Simulation summary

r²SCAN predicts that SnGeS4 in Cmmm has a formation energy of -0.18 eV/atom. PET-OMat-S (machine-learned potential) gives Bi₃Ni₂Fe₂Zr₄Sb in No. 5 a formation energy of -0.42 eV/atom. PBEsol predicts that TaRuPtCu in Pmmm has a formation energy of -0.39 eV/atom. MS0 predicts that ordered AgInS₁.₅Se₀.₅ in No. 5 (remark: doubtful: it includes the strain energy of another functional's geometry) has a formation energy of -0.44 eV/atom. PBEsol gives Y₂NBi in No. 129 a formation energy of -1.38 eV/atom. PBEsol gives BeMg3Te4 in P-43m a formation energy of -0.67 eV/atom. rev-vdW-DF2 gives SnHfGe₂O₈ in No. 8 (remark: doubtful: it includes the strain energy of another functional's geometry) a formation energy of -2.20 eV/atom. r²SCAN predicts that AlGaMgO₄ in No. 160 has a formation energy of -2.76 eV/atom. AM05 predicts that ZnPd₂Zr in No. 139 has a formation energy of -0.68 eV/atom. PBEsol gives ordered Mg₀.₂₅Cd₀.₇₅Se₀.₂₅Te₀.₇₅ in No. 6 a formation energy of -0.54 eV/atom. r2SCAN+D3(BJ)-ATM predicts that VZrSb in No. 139 has a formation energy of -0.56 eV/atom. LDA predicts that CuRu₂ in No. 187 (remark: doubtful: it includes the strain energy of another functional's geometry) has a formation energy of 0.22 eV/atom. LAK gives Ti3Rh in Pm-3n a formation energy of -0.38 eV/atom. HSE06 predicts that Ga₂Ag₂La in No. 139 (remark: doubtful: it includes the strain energy of another functional's geometry) has a formation energy of -0.46 eV/atom. PET-MAD-S 1.6+D3(BJ) (machine-learned potential) gives alpha-aluminum fluoride a formation energy of -3.89 eV/atom. In experiments on it, the formation enthalpy is -1510 kJ/mol (298 K). r²SCAN predicts that ordered Cs₀.₂K₀.₈H in No. 12 has a formation energy of -0.27 eV/atom. PBEsol+D3 gives Zn₂MgSSe₂ in No. 119 a formation energy of -0.84 eV/atom. HSE06 predicts that WTaCN in No. 187 (remark: doubtful: it includes the strain energy of another functional's geometry) has a formation energy of -0.58 eV/atom. optB88-vdW predicts that NaMgSb in P4/nmm has a formation energy of -0.59 eV/atom. rSCAN predicts that ordered LiBa₀.₅Sr₀.₅Sb in No. 164 (remark: doubtful: it includes the strain energy of another functional's geometry) has a formation energy of -1.12 eV/atom. r²SCAN predicts that LaKSe₂ in No. 194 has a formation energy of -2.10 eV/atom. HSE06 predicts that TaHfMo2P4 in Pmm2 has a formation energy of -0.94 eV/atom. PBEsol predicts that AuSr₂O₂I in No. 166 has a formation energy of -1.97 eV/atom. r²SCAN gives NbSi₃C₃Sn in No. 6 a formation energy of 0.42 eV/atom.